Fe8VO4(PO4)7(100) surface (P1, triclinic) by r²SCAN+U → surface energy σ 0.55 J m⁻²
TiNb5C4 (C2/m), (100) surface by r²SCAN → surface energy σ 2.19 J m⁻²
SbTe2(11-20) surface (P-3m1, trigonal) by rev-vdW-DF2 → surface energy σ 0.38 J m⁻²
Rb2Sn2O3(10-17) surface (R-3m, rhombohedral) by r²SCAN+rVV10 → surface energy σ 0.53 J m⁻²